Task: estimate the r2SCAN result for interfacial Mn in the Ru(0001)/N-TiN(111) coincidence interface (N-terminated TiN) (1 solute per 1.01 nm², 16:13 surface unit cell match, twist angle 13.9°, TiN strain 0.3% and 0.3%) (remark: this method missed its lab check; an idealized interface, with no sites tried inside the TiN).
Answer: solute-induced change in the work of separation per solute atom in the Rice-Wang model, solute on the Ru side after fracture (negative = embrittling) 0.40 eV and change in ideal work of separation per area, solute remaining on the Ru surface 0.06 J/m²

Q: What does PBEsol on HSE06 geometries give for interstitial Re in diamond cubic Si in Fd-3m (charge -1, spin 1, about Td symmetry, nucleus: Si with 4 Si at 2.35 to 2.36 Å, 8.17 Å from the atom with the most spin, mean of 12 alike) (remark: sensitive to the k-mesh)?
A: The atomic spin population (Voronoi partitioning) is 0.008 electrons.

Q: What does PBE0-D3(BJ) give for gaseous Fe(CO)3?
A: The triplet → BS singlet spin-state energy ΔE is 38.6 kJ mol⁻¹.

Q: What does rev-vdW-DF2 give for HMe-amd adsorbed on Cu(111) (HMe-amd: N,N'-dimethylacetamidine) (remark: this method missed its lab check on binding energies)?
A: The Gibbs adsorption energy within the harmonic approximation at 200 °C and 10 Pa is 0.33 eV, the Gibbs adsorption energy within the harmonic approximation at 300 °C and 10 Pa is 0.60 eV and the Gibbs adsorption energy within the harmonic approximation at 400 °C and 10 Pa is 0.86 eV.

Q: What does r2SCAN+rVV10//rev-vdW-DF2 give for Mo(321) slab with a CH$_3$O adsorbate layer (lateral cell area: 1.11 nm²) (remark: a forced packing, past saturation)?
A: The mean energy of formation per adspecies at a surface density of 12.6 nm⁻², relative to CH$_4$(g), H$_2$O(g) and H$_2$(g) is 0.17 eV.

Task: estimate the LDA on r2SCAN+rVV10 geometries result for a shorted MIM capacitor with a wurtzite Al$_{0.67}$Sc$_{0.33}$N(0001) dielectric and Rh(110) electrodes (thickness 8 cation planes, cation-ordered alloy (zigzag chains of the less abundant cation), fcc-Rh strained in plane to the ferroelectric, atomically sharp interfaces, monodomain) (remark: the same calculation in HSE06 missed its lab check; the electrode is strained by up to 5.0%).
Answer: electron barrier Φ$_e$ at the interface with negative bound polarization charge 1.56 eV, electron Schottky barrier height with polarization pointing toward the interface 0.73 eV, depth of the valence-band maximum below the electrode Fermi level (P away from the interface) 0.95 eV and depth of the valence-band maximum below the electrode Fermi level (P toward the interface) 1.78 eV

Q: What does harmonic transition-state theory on optB88-vdW//rev-vdW-DF2 give for the reaction Ti(N(CH3)2)2(NH)Cl* → Ti(N(CH3)2)2NCl* + H* on N/Ti-terminated TiN(100) (remark: the same calculation in rev-vdW-DF2 missed its lab check on barriers)?
A: The log10 k$_{fwd}$ (s⁻¹) at 200 °C is -3.8, the log10 k$_{fwd}$ (s⁻¹) at 300 °C is -0.9, the log10 k$_{fwd}$ (s⁻¹) at 400 °C is 1.1 and the log10 of the reverse rate coefficient in s⁻¹ per surface site at 300 °C, for unit coverages of the reacting species is 5.2.

Q: What does rev-vdW-DF2//r2SCAN+rVV10 give for ZnEt2 adsorbed on amorphous Al2O3 with 7.2 F per nm² (coverage 0.45 per nm², intact) (remark: not checked against measurements; one small patch, and a learned potential made the glass; the surface is metastable, as it has a lower form; at best metastable, as a reacted form is lower in r2SCAN+rVV10; a bond of the surface opens)?
A: The E$_{slab}$+ads − E$_{slab}$ − E$_{ads}$,free is -0.83 eV.

Q: What does HSE06 ΔSCF on r2SCAN+rVV10 geometries give for a surface O atom (bonded to H and Si, and to Mg of the adsorbate; 0.1 Å below the adsorbate-free surface's top heavy atom) beside the adsorbed product of the step Mg-O-H* + Hf(NMe2)4 → Mg-O-Hf(NMe2)3* + HNMe2 (earlier: MgCp2 binds at O-H and loses Cp as CpH, then H2O replaces the grafted group's Cp with OH, releasing CpH) on α-cristobalite SiO2(101) with 4.9 single silanols per nm² (coverage 0.61 per nm²) (remark: its lab check passed, but had no case like this; the product may have lower forms)?
A: The E$_B$(O 1s) (adsorbate-free surface E$_{vac}$ = 0, calibrated to one experimental line) is 539.58 eV and the ΔBE(O 1s) vs. the substrate peak is 1.63 eV.

Q: What does HSE06 give for a vacancy of O next to a vacancy of O in monoclinic HfO2 in P21/c (charge -3, spin 1/2, on the O site with 4 Hf at a mean 2.20 Å and the O site with 4 Hf at a mean 2.20 Å, about Ci symmetry, nucleus: O with 3 Hf at 2.03 to 2.12 Å, 5.14 Å from the atom with the most spin, mean of 2 alike)?
A: The ¹⁷O isotropic hyperfine coupling constant is -2.79 MHz, the b(¹⁷O) in A∥ = a + 2b is -0.61 MHz, the ¹⁷O quadrupolar coupling constant C$_Q$ is -0.98 MHz, the asymmetry of the EFG tensor is 0.75, the atomic spin population (Voronoi partitioning) is 0.005 electrons and the p-projected spin magnetization within the atom's PAW sphere is 0.001 electrons.

Q: What does PBE0-D3(BJ)//ωB97X-D3(BJ) give for gaseous TeOF2 (name: difluorooxotellurium) (remark: not checked against measurements)?
A: The vertical ionization energy is 11.40 eV, the adiabatic IE is 10.95 eV, the EA (vertical) is 0.67 eV and the VDE of the anion is 3.55 eV.

Task: estimate the r2SCAN+rVV10 result for polar o-HfO$_2$ with 25% of the cations replaced by Ce (fully relaxed, single Hf$_{24}$Ce$_8$O$_{64}$ SQS).
Answer: mean Ce charge state from Bader partitioning, positive for electron loss 2.41 e, mean Hf charge state from Bader partitioning, positive for electron loss 2.73 e and mean O charge state from Bader partitioning, positive for electron loss -1.32 e

Q: What does LAK on r2SCAN geometries give for an O atom (bonded to 2 In and 1 Zn; 3.87 Å from the defect) at an O vacancy (charge 0; the missing O was bonded to 1 In, 1 Ga and 2 Zn; nearest metals Ga at 1.7 Å, In at 1.8 Å, Zn at 2.5 Å, Zn at 2.6 Å and Ga at 3.4 Å) in InGaZnO$_4$ quenched into the amorphous state at 270 K ps⁻¹ (remark: such values missed their lab check; a learned potential made the glass)?
A: The C_Q(¹⁷O) is 5.32 MHz.

Q: What does r2SCAN give for iridium replacing gallium (Ir$_\text{Ga}$) in β-gallium oxide (at the 4i position with 6 O nearest neighbours at 2.00 Å on average)?
A: The Bader charge on Ir for defect charge state q = +2 is 2.07 e, the Bader charge on Ir for defect charge state q = +1 is 1.81 e and the Bader charge on Ir for defect charge state q = 0 is 1.45 e.

Task: estimate the RPBE//rev-vdW-DF2 result for H$_2$* → 2 H* on Rh(111) (remark: it probably has a faster way to split).
Answer: reaction barrier measured from the adsorbed reactant 0.03 eV and E$_{TS}$ relative to the gas-phase reactant -0.19 eV

Task: estimate the ωB97M-V//ωB97X-D3(BJ) result for gaseous ZrCl(NH2)3 (name: triamidochlorozirconium).
Answer: N 2p contribution to the orbital from which the electron is removed in vertical ionisation 89 %, Zr 4d contribution to the orbital from which the electron is removed in vertical ionisation 6 % and root-mean-square radius of the orbital emptied on vertical ionisation 1.8 Å